First-principles data

Formula  Space group  System  Theory  Remark  Result
Pd<sub>6</sub>Au<sub>2</sub>Ag  C2/m  V<sub>Au</sub><sup>×</sup> defect, pure-element reservoirs, 36-atom supercell  r²SCAN+SOC  doubtful: it includes the strain energy of another functional's geometry  formation enthalpy 1.64 eV
Nb2As3  C2/m  -  HSE06  -  calculated E<sub>g</sub> 0.00 eV